Calculated properties

crystal, space group, case, theory, remark, result
MgIn2GeN4, I-42m, "Cu substituting for Mg, 1 in 5", r2SCAN meta-GGA, -, substitutional energy 3.6 eV
Ti₃NbMn₄, #47, -, DFT (PBEsol), -, bulk modulus B 209 GPa
TaGe₂ (tantalum digermanide), #153, "zinc replacing germanium, substituted fraction x = 1/18", r2SCAN meta-GGA, -, lattice parameter along the a axis 4.957 Å; cell length c 6.759 Å; ⟨d⟩ from the doped site to its 10 NNs 2.773 Å; ΔV/V (per-atom volumes) -0.263 %
Ca₃WN₃, #176, "(0001) slab, film 10.0 angstroms in thickness", r2SCAN meta-GGA, doubtful, density of electronic states g(E) within roughly 0.2 eV on either side of the Fermi level 0.357 states/eV per atom
Ga₂Al₂AsSb₃, #8, "(010) slab, film 8.5 angstroms in thickness", r2SCAN meta-GGA, -, surface formation energy 0.6 J m-2
SrMg4Ga2, Cmmm, -, AM05, -, density of electronic states g(E) within roughly 0.4 eV on either side of the Fermi level 0.415 states/eV per atom
Sc₂Mn₃Fe, #194, "neutral antisite scandium on the iron sublattice, 36-atom supercell, referenced to the pure elements", HSE06 hybrid DFT, doubtful: it includes the strain energy of another functional's geometry, E_form -5.4 eV
TaMo2W6, Imm2, -, SevenNet-0 (machine-learned potential), -, S-wave velocity of the polycrystalline material 1.329 km/s; elastic Debye temperature θD 177.6 K
RuCo₅Ni, #160, -, DFT (PBEsol), -, formation enthalpy 0.1 eV atom⁻¹
Sc₂Ni₃Si, #194, "(10-10) slab, film 4.3 angstroms in thickness", HSE06 hybrid DFT, doubtful: it includes the strain energy of another functional's geometry, surface formation energy 1.8 J m-2
AgGa3Al, P63mc, "(10-10) surface, 5.1 Å film", r2SCAN meta-GGA, -, work function 4.2 eV
Ga₄BAs₅, #82, "bismuth replacing arsenic (next to 4 Ga), substituted fraction x = 1/15", PET-OMAD-S (machine-learned potential), -, substitutional energy 1.3 eV
Bi₂STeCl₂, #156, "iodine replacing chlorine (site 1 of 2), substituted fraction x = 1/8", DFT-LDA, -, calculated max. energy gap near EF 0.808 eV; calculated energy gap between occupied and unoccupied states 0.808 eV
BaPd2Bi3, R-3m, "neutral Ba vacancy, 24-atom cell, from the pure elements", PET-MAD-S 1.6 (machine-learned potential), -, E_form 3.7 eV
Hf₂PtS₅Se, #156, "arsenic replacing selenium, substituted fraction x = 1/4", RS-DDH, doubtful, total magnetic moment per cell 0.000 μ_B; maximum site-projected spin moment 0.000 μ_B
SnZnSSe, #156, "freestanding sheet, number of layers: 3", r2SCAN+rVV10, "doubtful: the cells may differ in a second way, such as a distortion that only some of them made, so their differences needn't come from the stated change", effective mass of electrons 0.49 m_0